First-principles data

When the In–La pair (neutral atoms, isolated) (unrestricted formalism, lowest electronic state obtained) is calculated with scalar-relativistic r²SCAN, the expectation value of S² (1.4 Å apart) is 0.00, the expectation value of S² (1.5 Å apart) is 0.00, the expectation value of S² (1.6 Å apart) is 0.00, the expectation value of S² (1.8 Å apart) is 0.00, the expectation value of S² (2 Å apart) is 0.00 and the expectation value of S² (2.2 Å apart) is 0.00.
We ran scalar-relativistic r²SCAN on the Mo–Tl pair (neutral atoms, isolated) (unrestricted formalism, lowest electronic state obtained) and found that its expectation value of S² (0.4 Å apart) is 3.76, its expectation value of S² (0.45 Å apart) is 8.75, its expectation value of S² (0.5 Å apart) is 0.76, its expectation value of S² (0.6 Å apart) is 0.77, its expectation value of S² (0.7 Å apart) is 0.76 and its expectation value of S² (0.8 Å apart) is 0.77.
When the H–Br pair (neutral atoms, isolated) (unrestricted formalism, lowest electronic state obtained) is calculated with scalar-relativistic r²SCAN, the expectation value of S² (1.2 Å apart) is 0.00.
When an isolated pair of neutral He and Lu atoms (lowest electronic state found, spin-unrestricted) is calculated with scalar-relativistic r²SCAN, the expectation value of S² (0.35 Å apart) is 3.77, the expectation value of S² (0.4 Å apart) is 3.77, the expectation value of S² (0.45 Å apart) is 3.77, the expectation value of S² (0.5 Å apart) is 0.84, the expectation value of S² (0.6 Å apart) is 0.80 and the expectation value of S² (0.7 Å apart) is 0.79.